Relaxed structures from a DFT study of C on O's site next to Zn on Al's site in Al2O3 (R-3c)

They can include metastable forms and reference structures, such as a clean host or a free molecule. Learned potentials proposed many of the starting structures, and made any amorphous part.

A periodic cell (Al75CO113Zn, charge +1), relaxed in DD-r2SCAN (32.2% exact exchange):
190
Lattice="4.7188 10.8976 -4.2966 7.0782 -9.5354 -4.2966 -11.797 -1.3622 -4.2966" pbc="T T T"
O -0.728 -1.487 -11.798
O 1.624 0.117 -11.828
O -0.909 1.361 -11.827
Al -0.005 -0.001 -10.98
Al 0.007 -2.716 -10.489
Al -2.353 1.366 -10.503
Al 2.358 1.358 -10.519
O -3.797 -4.101 -9.678
O 0.913 -4.076 -9.652
O -1.634 -2.831 -9.666
O 3.078 -2.829 -9.662
O -3.974 -1.263 -9.679
O 5.448 -1.271 -9.672
O 0.731 -1.239 -9.655
O -1.436 0.009 -9.664
O 3.272 0 -9.68
O -3.978 1.25 -9.665
O 5.445 1.243 -9.69
O 0.728 1.255 -9.672
O -1.624 2.844 -9.662
O 3.072 2.832 -9.678
O -3.795 4.09 -9.663
O 0.913 4.087 -9.669
O -1.63 5.341 -9.661
O -1.605 -5.303 -9.641
Al 0.018 2.72 -8.87
Al 4.725 2.721 -8.861
Al -4.729 -5.452 -8.844
Al 0.024 -5.437 -8.802
Al -2.35 -1.357 -8.831
Al 7.076 -1.391 -8.826
Al 2.366 -1.346 -8.819
Al -4.696 2.716 -8.829
Al -2.375 6.825 -8.845
Al -4.723 -8.178 -8.387
Al -4.714 -0.012 -8.36
Al 4.737 -0.007 -8.373
Al -2.364 4.096 -8.362
Al 2.37 4.072 -8.351
Al -4.735 8.171 -8.355
Al -2.352 -4.076 -8.341
Al 2.341 -4.061 -8.343
Al 0.008 0.004 -8.348
Al 9.435 -0.015 -8.348
O 4.045 1.474 -7.573
O 4.033 3.995 -7.571
O -0.928 -9.529 -7.536
O -3.09 -8.279 -7.544
O -5.436 -6.705 -7.537
O -0.73 -6.704 -7.529
O -3.272 -5.458 -7.536
O 1.438 -5.438 -7.512
O -5.438 -4.203 -7.523
O -0.721 -4.19 -7.502
O 3.958 -4.168 -7.517
O -3.072 -2.619 -7.515
O 1.625 -2.582 -7.509
O 6.353 -2.623 -7.515
O -5.587 -1.391 -7.53
O -0.914 -1.354 -7.517
O 3.801 -1.352 -7.536
O 8.523 -1.395 -7.532
O -3.082 -0.115 -7.52
O 1.621 -0.05 -7.471
O 6.369 -0.125 -7.528
O -5.409 1.483 -7.514
O -0.738 1.479 -7.515
O 8.722 1.463 -7.516
O -3.26 2.734 -7.515
O 1.43 2.718 -7.487
O 6.198 2.722 -7.533
O -5.435 3.978 -7.509
O -0.704 4.01 -7.492
O 8.721 3.976 -7.515
O -7.798 5.537 -7.512
O 1.613 5.508 -7.471
O -3.077 5.565 -7.511
O -5.636 6.805 -7.504
O -0.942 6.858 -7.541
O -3.099 8.068 -7.524
Al -0.062 5.557 -6.763
Al -7.075 -6.807 -6.692
Al -2.363 -6.815 -6.687
Al 2.344 -6.812 -6.679
Al -4.708 -2.734 -6.696
Al -0.005 -2.707 -6.671
Al 4.698 -2.706 -6.679
Al 9.447 -2.717 -6.679
Al -2.39 1.348 -6.675
Al 7.1 1.345 -6.686
Al -7.022 1.361 -6.661
Al 2.477 1.395 -6.662
Al 4.737 5.446 -6.7
Al -4.72 5.453 -6.671
Al -2.368 9.537 -6.698
Al -0.103 2.721 -6.3
Al 4.808 2.732 -6.258
Al 2.358 -9.545 -6.206
Al -4.719 -5.449 -6.221
Al -0.007 -5.437 -6.193
Al 4.674 -5.417 -6.193
Al -7.054 -1.365 -6.213
Al -2.36 -1.363 -6.206
Al 7.077 -1.365 -6.201
Al 2.345 -1.331 -6.189
Al -4.712 2.736 -6.204
Al -2.386 6.818 -6.204
Al 2.37 6.788 -6.205
Al 7.082 6.81 -6.206
Al -9.401 2.82 -6.11
O 3.198 2.667 -5.529
O 3.081 -8.068 -5.371
O 0.914 -6.809 -5.384
O 5.6 -6.804 -5.37
O -1.65 -5.559 -5.37
O 3.065 -5.55 -5.362
O 7.802 -5.578 -5.435
O -8.722 -3.975 -5.371
O -3.996 -3.989 -5.367
O 0.717 -3.963 -5.362
O 5.425 -3.963 -5.362
O -6.164 -2.727 -5.382
O -1.453 -2.725 -5.367
O 3.261 -2.709 -5.367
O -8.722 -1.465 -5.39
O -3.995 -1.478 -5.366
O 5.441 -1.469 -5.377
O 0.701 -1.437 -5.355
O -1.647 0.112 -5.369
O 3.097 0.121 -5.418
O -8.572 1.357 -5.439
O -3.823 1.355 -5.367
O 5.67 1.357 -5.391
O -6.363 2.618 -5.368
O -1.678 2.627 -5.37
O -4.007 4.209 -5.368
O 5.47 4.205 -5.372
O -1.404 5.422 -5.39
O 3.3 5.443 -5.375
O 0.732 6.59 -5.356
O 5.446 6.699 -5.367
O 3.069 8.252 -5.355
O 0.901 9.502 -5.373
O -6.354 0.117 -5.339
O 0.753 1.591 -5.137
O 0.762 3.882 -5.041
Al -9.456 -0.004 -4.553
Al 4.716 0.016 -4.554
Al 2.563 4.022 -4.586
Al 4.708 -8.187 -4.529
Al -2.362 -4.086 -4.539
Al 2.355 -4.072 -4.527
Al -4.731 -0.01 -4.524
Al -2.389 4.098 -4.523
Al 4.711 8.16 -4.52
Al -0.057 -0.023 -4.44
Al 2.37 -6.805 -4.062
Al -4.723 -2.704 -4.084
Al 4.715 -2.71 -4.057
Al -2.421 1.349 -4.055
C 0.972 2.707 -4.102
Al 4.759 5.461 -4.063
Al -0.009 -2.734 -4.049
Al -7.07 1.359 -4.044
Al -0.006 5.43 -3.991
Zn 2.463 1.381 -3.793
O 1.647 -5.337 -3.222
O -0.93 -4.106 -3.224
O 3.808 -4.079 -3.218
O -3.108 -2.874 -3.209
O 1.627 -2.845 -3.214
O -5.457 -1.259 -3.23
O -0.772 -1.311 -3.202
O 3.984 -1.239 -3.23
O 1.341 -0.072 -3.171
O -3.309 -0.028 -3.219
O 4.194 1.247 -3.187
O -5.447 1.254 -3.215
O -3.115 2.84 -3.223
O 3.799 4.045 -3.218
O -1.018 4.147 -3.183
O 1.663 5.251 -3.191
O -0.877 1.148 -3.148
Al -2.388 -1.389 -2.375
Al 2.345 -1.368 -2.385
Al -0.175 2.681 -2.445
Al -0.031 -0.041 -1.872
O 0.711 1.485 -1.13
O 0.9 -1.381 -1.039
O -1.658 -0.145 -1.042

A periodic cell (Al75CO113Zn, charge -1, net moment 2 μB), relaxed in DD-r2SCAN (32.2% exact exchange):
190
Lattice="4.7188 10.8976 -4.2966 7.0782 -9.5354 -4.2966 -11.797 -1.3622 -4.2966" pbc="T T T"
O -0.719 -1.471 -11.82
O 1.636 0.107 -11.812
O -0.922 1.356 -11.815
Al 0.001 -0.001 -10.977
Al 0.001 -2.727 -10.508
Al -2.361 1.353 -10.509
Al 2.354 1.374 -10.5
O -1.623 -5.342 -9.678
O -3.806 -4.092 -9.667
O 0.938 -4.08 -9.703
O -1.644 -2.828 -9.696
O 3.09 -2.825 -9.671
O -3.995 -1.258 -9.669
O 0.723 -1.256 -9.669
O 5.442 -1.254 -9.665
O -1.448 -0.006 -9.668
O 3.271 0.001 -9.669
O -3.991 1.244 -9.675
O 0.712 1.243 -9.658
O 5.441 1.238 -9.67
O -1.654 2.828 -9.666
O -3.812 4.086 -9.678
O 0.827 4.074 -9.65
O -1.66 5.342 -9.664
O 3.039 2.815 -9.607
Al -4.726 -5.447 -8.822
Al 0.074 -5.449 -8.829
Al -2.355 -1.376 -8.833
Al 2.36 -1.359 -8.831
Al 7.077 -1.357 -8.826
Al -4.719 2.718 -8.848
Al -0.026 2.708 -8.82
Al 4.705 2.711 -8.835
Al -2.37 6.817 -8.827
Al -2.351 -4.108 -8.354
Al 2.382 -4.079 -8.37
Al -4.711 -0.01 -8.364
Al -0.001 -0.009 -8.354
Al 4.719 -0.002 -8.358
Al 9.439 -0.004 -8.355
Al -2.366 4.09 -8.358
Al -4.72 8.182 -8.355
Al -4.728 -8.174 -8.349
Al 2.332 4.101 -8.307
O 1.528 -5.463 -7.618
O -0.72 -4.148 -7.604
O -5.428 1.464 -7.552
O -0.909 -9.543 -7.535
O -3.126 -8.304 -7.493
C -0.83 -6.769 -7.536
O -5.468 -6.701 -7.522
O -3.339 -5.42 -7.5
O -5.471 -4.184 -7.512
O 4.012 -4.19 -7.525
O -3.085 -2.62 -7.525
O 1.65 -2.606 -7.529
O 6.355 -2.613 -7.511
O -5.63 -1.366 -7.524
O -0.911 -1.367 -7.52
O 3.809 -1.358 -7.518
O 8.524 -1.365 -7.52
O -3.078 -0.117 -7.523
O 1.639 -0.104 -7.523
O 6.357 -0.115 -7.52
O -0.726 1.465 -7.517
O 3.997 1.465 -7.512
O 8.717 1.462 -7.517
O -3.266 2.716 -7.531
O 1.427 2.727 -7.497
O 6.168 2.707 -7.5
O -5.428 3.979 -7.547
O -0.743 3.974 -7.503
O 3.995 3.977 -7.512
O 8.709 3.968 -7.523
O -7.797 5.56 -7.528
O -3.084 5.566 -7.527
O 1.601 5.564 -7.456
O -5.629 6.816 -7.529
O -0.925 6.813 -7.511
O -3.085 8.067 -7.517
Al -7.095 -6.819 -6.687
Al 2.33 -6.795 -6.701
Al 0.009 -2.759 -6.691
Al -4.719 -2.722 -6.683
Al 4.719 -2.721 -6.68
Al 9.445 -2.726 -6.679
Al -7.062 1.373 -6.721
Al -2.356 1.352 -6.682
Al 2.358 1.363 -6.68
Al 7.08 1.355 -6.683
Al -4.717 5.45 -6.695
Al -0.022 5.449 -6.661
Al 4.717 5.453 -6.691
Al -2.361 9.542 -6.684
Al -2.474 -6.783 -6.591
Al 2.366 -9.529 -6.21
Al 4.713 -5.453 -6.209
Al -4.759 -5.431 -6.199
Al -7.08 -1.362 -6.215
Al -2.346 -1.372 -6.214
Al 2.351 -1.361 -6.207
Al 7.082 -1.369 -6.206
Al -9.424 2.723 -6.196
Al -4.691 2.728 -6.233
Al -0.001 2.728 -6.198
Al 4.725 2.722 -6.212
Al -2.361 6.816 -6.206
Al 2.349 6.805 -6.193
Al 7.073 6.819 -6.215
Zn -0.065 -5.449 -6.04
O -6.316 2.603 -5.455
O 3.12 -8.084 -5.379
O 5.637 -6.811 -5.369
O 3.081 -5.557 -5.377
O 7.807 -5.559 -5.362
O -8.716 -3.972 -5.368
O -4.034 -3.962 -5.353
O 5.44 -3.977 -5.37
O -6.177 -2.716 -5.366
O -1.453 -2.73 -5.369
O 3.284 -2.713 -5.369
O -8.715 -1.467 -5.372
O -3.989 -1.476 -5.377
O 5.445 -1.47 -5.371
O 0.721 -1.432 -5.376
O -6.326 0.096 -5.394
O -1.633 0.109 -5.373
O 3.082 0.112 -5.372
O -8.514 1.334 -5.415
O -3.79 1.359 -5.384
O 0.915 1.369 -5.365
O 5.634 1.355 -5.373
O -1.631 2.611 -5.367
O 3.084 2.616 -5.372
O -3.96 4.205 -5.412
O 0.715 4.196 -5.353
O 5.443 4.198 -5.379
O 3.273 5.449 -5.367
O -1.446 5.453 -5.365
O 0.715 6.707 -5.35
O 5.44 6.703 -5.377
O 3.081 8.281 -5.369
O 0.916 9.535 -5.371
O 0.986 -6.925 -5.347
O -1.828 -5.56 -5.263
O 0.772 -3.858 -5.339
Al 4.725 -8.18 -4.538
Al -2.394 -4.063 -4.506
Al 2.365 -4.083 -4.538
Al -9.433 0.014 -4.524
Al -4.686 -0.009 -4.54
Al 0.001 0.007 -4.534
Al 4.719 0 -4.539
Al -2.356 4.084 -4.534
Al 2.36 4.088 -4.529
Al 4.722 8.176 -4.537
Al 2.355 -6.835 -4.073
Al -4.735 -2.723 -4.057
Al 0.013 -2.715 -4.064
Al 4.71 -2.719 -4.061
Al -7.006 1.321 -4.14
Al -2.354 1.365 -4.056
Al 2.361 1.365 -4.058
Al 4.724 5.451 -4.068
Al 0.003 5.452 -4.046
O 1.632 -5.339 -3.235
O -0.921 -4.079 -3.215
O 3.8 -4.085 -3.225
O -3.095 -2.83 -3.214
O 1.644 -2.82 -3.199
O -5.439 -1.255 -3.223
O -0.718 -1.25 -3.22
O 3.992 -1.245 -3.224
O -3.254 -0.012 -3.232
O 1.45 0.009 -3.217
O -5.4 1.228 -3.249
O -0.718 1.255 -3.22
O 4.005 1.252 -3.235
O -3.073 2.834 -3.224
O 1.638 2.837 -3.222
O -0.908 4.087 -3.216
O 3.807 4.089 -3.241
O 1.639 5.339 -3.218
Al -2.352 -1.365 -2.384
Al 2.36 -1.354 -2.38
Al 0.006 2.728 -2.379
Al 0.005 0.004 -1.911
O 0.913 -1.356 -1.072
O -1.628 -0.116 -1.073
O 0.724 1.474 -1.072

A periodic cell (Al75CO113Zn, charge +2, net moment 1 μB), relaxed in r2SCAN:
190
Lattice="4.7594 10.9914 -4.332 7.1392 -9.6175 -4.332 -11.8986 -1.3739 -4.332" pbc="T T T"
O -0.734 -1.502 -11.898
O 1.64 0.118 -11.928
O -0.918 1.368 -11.921
Al -0.004 -0.007 -11.074
Al 0.011 -2.741 -10.571
Al -2.38 1.371 -10.587
Al 2.385 1.368 -10.601
O -3.828 -4.143 -9.77
O -4.016 -1.273 -9.758
O 5.498 -1.285 -9.75
O 3.303 0 -9.753
O 0.736 1.26 -9.76
O 5.49 1.254 -9.762
O -1.643 2.868 -9.753
O 0.922 4.123 -9.756
O -1.614 -5.34 -9.721
O 0.928 -4.111 -9.73
O -1.648 -2.855 -9.747
O 3.114 -2.857 -9.736
O 0.74 -1.252 -9.734
O -1.45 0.004 -9.748
O -4.019 1.257 -9.744
O 3.1 2.856 -9.75
O -3.832 4.124 -9.743
O -1.648 5.389 -9.744
Al 0.015 2.74 -8.989
Al -4.769 -5.495 -8.916
Al 0.032 -5.48 -8.873
Al -2.375 -1.37 -8.91
Al 2.39 -1.363 -8.896
Al 7.138 -1.396 -8.9
Al -4.737 2.736 -8.904
Al 4.768 2.747 -8.927
Al -2.395 6.886 -8.922
Al -4.765 -8.251 -8.414
Al -2.37 -4.109 -8.405
Al 2.373 -4.101 -8.407
Al -4.76 -0.012 -8.426
Al 0.004 -0.005 -8.423
Al 4.778 -0.006 -8.438
Al 9.517 -0.014 -8.414
Al -2.394 4.134 -8.438
Al 2.387 4.107 -8.421
Al -4.774 8.24 -8.418
O -0.933 -9.61 -7.595
O -3.113 -8.351 -7.602
O -5.482 -6.76 -7.597
O -0.734 -6.761 -7.591
O -3.299 -5.506 -7.605
O 1.457 -5.486 -7.572
O -5.485 -4.239 -7.589
O -0.725 -4.229 -7.564
O 4.022 -4.217 -7.584
O -3.102 -2.643 -7.58
O 1.645 -2.608 -7.571
O 6.405 -2.642 -7.574
O -5.645 -1.399 -7.592
O -0.924 -1.368 -7.58
O 3.832 -1.361 -7.594
O 8.595 -1.411 -7.599
O -3.114 -0.121 -7.582
O 6.422 -0.126 -7.588
O -5.46 1.497 -7.575
O -0.763 1.485 -7.603
O 4.077 1.493 -7.618
O 8.793 1.474 -7.578
O 1.435 2.732 -7.554
O 6.24 2.75 -7.586
O -3.29 2.756 -7.582
O -5.477 4.014 -7.565
O 4.051 4.022 -7.607
O 8.793 4.007 -7.577
O -0.711 4.054 -7.574
O -7.865 5.584 -7.574
O -3.098 5.614 -7.569
O -5.683 6.864 -7.564
O -0.953 6.925 -7.604
O -3.125 8.139 -7.585
O 1.628 -0.051 -7.531
O 1.626 5.55 -7.529
Al -7.14 -6.866 -6.753
Al -4.753 -2.755 -6.756
Al 4.78 5.499 -6.762
Al -0.063 5.616 -6.839
Al -2.385 9.619 -6.754
Al -2.379 -6.871 -6.744
Al 2.369 -6.87 -6.733
Al -0.004 -2.735 -6.732
Al 4.738 -2.728 -6.732
Al 9.533 -2.732 -6.733
Al -7.083 1.373 -6.713
Al -2.425 1.353 -6.74
Al 2.499 1.398 -6.743
Al 7.152 1.36 -6.743
Al -4.755 5.503 -6.724
Al -0.137 2.74 -6.432
Al 2.376 -9.624 -6.254
Al -4.763 -5.491 -6.271
Al -7.117 -1.376 -6.258
Al -2.384 -1.379 -6.26
Al -4.754 2.761 -6.252
Al 4.829 2.759 -6.286
Al -2.403 6.878 -6.254
Al 2.389 6.865 -6.267
Al 7.145 6.869 -6.256
Al -0.004 -5.485 -6.24
Al 4.717 -5.468 -6.243
Al 7.137 -1.374 -6.249
Al 2.363 -1.349 -6.242
Al -9.467 2.851 -6.134
O 7.876 -5.637 -5.484
O 3.11 0.13 -5.463
O -8.648 1.368 -5.484
O 3.174 2.694 -5.514
O 3.106 -8.136 -5.413
O 0.92 -6.866 -5.421
O 5.649 -6.861 -5.396
O -1.664 -5.609 -5.412
O 3.095 -5.6 -5.409
O -8.796 -4.009 -5.415
O -4.032 -4.023 -5.412
O 0.725 -3.999 -5.406
O 5.48 -4.004 -5.414
O -6.217 -2.749 -5.428
O -1.465 -2.748 -5.413
O 3.292 -2.736 -5.415
O -8.8 -1.477 -5.439
O -4.03 -1.49 -5.411
O 0.706 -1.456 -5.401
O 5.486 -1.483 -5.42
O -6.41 0.121 -5.382
O -1.663 0.112 -5.412
O -3.852 1.37 -5.411
O 5.704 1.371 -5.43
O -6.421 2.642 -5.414
O -1.685 2.65 -5.435
O -4.036 4.243 -5.411
O 5.503 4.244 -5.404
O -1.391 5.451 -5.429
O 3.34 5.525 -5.43
O 0.743 6.632 -5.397
O 5.498 6.762 -5.41
O 3.096 8.331 -5.403
O 0.91 9.585 -5.419
O 0.707 1.586 -5.213
O 0.802 3.818 -5.087
Al 4.741 -8.259 -4.561
Al -2.382 -4.119 -4.588
Al 2.377 -4.11 -4.569
Al -9.529 -0.006 -4.586
Al -4.769 -0.008 -4.563
Al 4.757 0.012 -4.592
Al -2.404 4.12 -4.571
Al 2.609 4.147 -4.625
Al 4.751 8.235 -4.559
Al -0.081 -0.069 -4.473
C 0.906 2.637 -4.272
Al 2.387 -6.866 -4.09
Al -0.008 -2.77 -4.083
Al -4.764 -2.721 -4.119
Al 4.754 -2.734 -4.088
Al -7.124 1.372 -4.069
Al -2.436 1.363 -4.089
Al 4.824 5.526 -4.092
Al -0.019 5.497 -4.011
Zn 2.478 1.331 -3.82
O -0.94 -4.141 -3.256
O -5.5 -1.265 -3.255
O 4.014 -1.246 -3.261
O 1.66 -5.384 -3.247
O 3.84 -4.115 -3.248
O -3.137 -2.898 -3.236
O 1.641 -2.871 -3.242
O -0.783 -1.321 -3.228
O 1.34 -0.086 -3.204
O -3.328 -0.021 -3.244
O -0.852 1.19 -3.183
O -5.488 1.267 -3.24
O 4.217 1.264 -3.212
O -3.126 2.865 -3.249
O -0.972 4.137 -3.219
O 3.814 4.076 -3.242
O 1.679 5.27 -3.242
Al -2.415 -1.398 -2.395
Al 2.368 -1.39 -2.401
Al -0.165 2.696 -2.376
Al -0.03 -0.05 -1.877
O -1.671 -0.138 -1.055
O 0.72 1.497 -1.139
O 0.909 -1.393 -1.048

A periodic cell (Al75CO113Zn, charge +1), relaxed in r2SCAN:
190
Lattice="4.7594 10.9914 -4.332 7.1392 -9.6175 -4.332 -11.8986 -1.3739 -4.332" pbc="T T T"
O -0.734 -1.5 -11.895
O 1.638 0.118 -11.926
O -0.917 1.373 -11.925
Al -0.005 -0.001 -11.072
Al 0.007 -2.739 -10.573
Al -2.374 1.378 -10.587
Al 2.378 1.37 -10.604
O -3.83 -4.135 -9.757
O -4.009 -1.274 -9.758
O 5.495 -1.282 -9.752
O 3.301 0 -9.76
O 0.735 1.266 -9.752
O 5.492 1.254 -9.769
O 3.099 2.857 -9.758
O -1.618 -5.347 -9.719
O 0.922 -4.111 -9.732
O -1.648 -2.855 -9.745
O 3.105 -2.853 -9.741
O 0.738 -1.249 -9.734
O -1.448 0.01 -9.744
O -4.012 1.26 -9.745
O -1.638 2.868 -9.741
O -3.828 4.125 -9.743
O 0.921 4.123 -9.749
O -1.644 5.388 -9.741
Al -4.77 -5.498 -8.918
Al 0.025 -5.483 -8.876
Al -2.37 -1.368 -8.906
Al 2.387 -1.358 -8.893
Al 7.137 -1.403 -8.9
Al -4.737 2.74 -8.905
Al 0.019 2.743 -8.947
Al 4.765 2.744 -8.936
Al -2.395 6.884 -8.92
Al -4.764 -8.248 -8.454
Al -2.373 -4.11 -8.406
Al 2.362 -4.096 -8.409
Al -4.756 -0.012 -8.426
Al 0.009 0.004 -8.414
Al 4.777 -0.006 -8.439
Al 9.517 -0.015 -8.415
Al -2.385 4.131 -8.429
Al 2.39 4.107 -8.417
Al -4.776 8.242 -8.422
O -0.936 -9.611 -7.598
O -3.116 -8.351 -7.606
O -5.483 -6.762 -7.599
O -0.737 -6.762 -7.591
O -3.3 -5.504 -7.598
O 1.45 -5.485 -7.574
O -5.485 -4.239 -7.585
O -0.727 -4.226 -7.563
O 3.994 -4.205 -7.579
O -3.099 -2.641 -7.577
O 1.639 -2.604 -7.571
O 6.409 -2.646 -7.576
O -5.637 -1.402 -7.591
O -0.922 -1.365 -7.579
O 3.834 -1.363 -7.599
O 8.596 -1.408 -7.594
O -3.109 -0.117 -7.582
O 6.424 -0.126 -7.59
O -5.456 1.496 -7.576
O -0.745 1.492 -7.578
O 4.079 1.487 -7.635
O 8.797 1.475 -7.578
O 6.251 2.745 -7.594
O -3.289 2.757 -7.578
O -5.481 4.012 -7.57
O -0.71 4.045 -7.553
O 4.069 4.031 -7.635
O 8.796 4.01 -7.577
O -7.865 5.586 -7.574
O -3.103 5.613 -7.573
O -5.684 6.864 -7.566
O -0.951 6.918 -7.604
O -3.126 8.137 -7.586
O 1.635 -0.051 -7.532
O 1.443 2.741 -7.549
O 1.627 5.555 -7.532
Al -4.75 -2.756 -6.754
Al 4.778 5.493 -6.758
Al -0.063 5.607 -6.823
Al -2.388 9.619 -6.755
Al -7.136 -6.865 -6.749
Al -2.384 -6.874 -6.744
Al 2.365 -6.871 -6.736
Al -0.004 -2.73 -6.728
Al 4.738 -2.729 -6.736
Al 9.529 -2.74 -6.735
Al -7.083 1.374 -6.717
Al -2.41 1.359 -6.732
Al 2.498 1.406 -6.712
Al 7.161 1.356 -6.743
Al -4.76 5.5 -6.728
Al -0.104 2.744 -6.352
Al 2.378 -9.628 -6.255
Al -4.76 -5.496 -6.27
Al -7.116 -1.378 -6.262
Al -2.381 -1.375 -6.255
Al -4.753 2.759 -6.253
Al 4.851 2.756 -6.309
Al 2.391 6.845 -6.254
Al -2.406 6.877 -6.252
Al 7.143 6.87 -6.255
Al -0.006 -5.484 -6.242
Al 4.715 -5.464 -6.243
Al 7.137 -1.377 -6.25
Al 2.365 -1.341 -6.237
Al -9.483 2.846 -6.156
O 3.228 2.692 -5.578
O 7.869 -5.626 -5.478
O 3.121 0.123 -5.462
O -8.646 1.37 -5.485
O 3.108 -8.138 -5.415
O 0.923 -6.868 -5.429
O 5.649 -6.863 -5.415
O -1.665 -5.607 -5.414
O 3.092 -5.598 -5.406
O -8.797 -4.008 -5.415
O -4.031 -4.023 -5.411
O 0.724 -3.997 -5.406
O 5.472 -3.997 -5.406
O -6.217 -2.75 -5.427
O -1.466 -2.749 -5.411
O 3.289 -2.732 -5.412
O -8.797 -1.477 -5.435
O -4.03 -1.491 -5.41
O 0.707 -1.451 -5.399
O 5.487 -1.481 -5.421
O -6.41 0.119 -5.384
O -1.663 0.112 -5.414
O -3.856 1.367 -5.411
O 5.718 1.369 -5.435
O -6.418 2.641 -5.412
O -1.693 2.65 -5.416
O -4.042 4.245 -5.413
O 5.518 4.242 -5.417
O -1.414 5.468 -5.434
O 3.329 5.49 -5.419
O 0.738 6.646 -5.4
O 5.493 6.758 -5.411
O 3.096 8.323 -5.4
O 0.909 9.583 -5.418
O 0.753 1.591 -5.193
O 0.778 3.913 -5.081
Al 4.748 -8.257 -4.568
Al -2.382 -4.121 -4.58
Al 2.376 -4.106 -4.567
Al -9.537 -0.003 -4.593
Al -4.772 -0.01 -4.563
Al 4.75 0.018 -4.595
Al -2.409 4.131 -4.563
Al 2.59 4.054 -4.626
Al 4.752 8.232 -4.559
Al -0.057 -0.024 -4.48
Al 2.39 -6.864 -4.094
Al -0.009 -2.758 -4.081
Al -4.763 -2.727 -4.116
Al 4.755 -2.732 -4.089
Al -7.13 1.371 -4.074
Al -2.442 1.359 -4.087
C 0.983 2.712 -4.123
Al 4.801 5.51 -4.095
Al -0.004 5.476 -4.021
Zn 2.479 1.416 -3.798
O -0.938 -4.141 -3.251
O -5.504 -1.27 -3.257
O 4.019 -1.249 -3.256
O -3.142 2.864 -3.251
O 1.661 -5.383 -3.249
O 3.84 -4.113 -3.245
O -3.134 -2.899 -3.236
O 1.642 -2.868 -3.241
O -0.776 -1.322 -3.228
O 1.354 -0.069 -3.199
O -3.338 -0.029 -3.245
O -0.887 1.155 -3.173
O -5.493 1.265 -3.242
O 4.228 1.257 -3.214
O 3.834 4.082 -3.245
O -1.026 4.18 -3.21
O 1.678 5.296 -3.215
Al -0.178 2.701 -2.467
Al -2.409 -1.402 -2.397
Al 2.366 -1.377 -2.408
Al -0.032 -0.041 -1.886
O 0.716 1.497 -1.139
O 0.908 -1.392 -1.048
O -1.672 -0.147 -1.05
